Simulation summary

* TaNb₂C₃ (space group #8): PBE formation energy -0.21 eV per atom
* PdNiTe2Se2 (space group P2), 2 + 2 superlattice: PBE volume 22.6 Å³ per atom
* ordered AlAs₀.₅P₀.₅ (space group #59), 4 + 4 superlattice: PBE formation energy -0.27 eV per atom
* Nb₂Mo₄IrPt (space group #6): r2SCAN volume 16.0 Å³ per atom
* α-beryllium chloride (space group #72): r2SCAN+rVV10 calculated band gap 6.99 eV
* hexagonal sodium phosphide (space group #194): PET-OMat-S (machine-learned potential) formation energy -0.35 eV per atom; vs expt.: formation enthalpy -32 kcal/mol (Na3As type)
* bismuth selenide, freestanding sheet: r2SCAN+rVV10 electron affinity 4.97 eV
* In₂Al₄As₄BiP (space group #156), 2 + 2 superlattice: PET-OMat-S (machine-learned potential) formation energy -0.28 eV per atom
* MnFe₂Co (space group #187): RPBE (remark: doubtful) formation energy 0.10 eV per atom
* Zr₂Ti₂NbWN₆ (space group #156), 1 + 1 superlattice: PBEsol formation energy -1.47 eV per atom
* ZrSeTe, freestanding sheet, two layers, turned 180°, Se over Te: PBE+D3(BJ) density of states within about 0.2 eV of the Fermi level 0.242 states/eV per atom, binding energy of the two layers 0.306 J/m²
* CaBrCl (space group P2/m), 1 + 1 superlattice: r2SCAN volume 31.0 Å³ per atom